DFT results

H_i in a-In-W-O (In:W = 5:1) / HSE06 (relaxed in HSE06) (remark: a learned potential made the glass; probably too shallow; leaves out levels buried in the valence band) / standard deviation over sites of the filled Kohn-Sham level of H (charge -1): 0.22 eV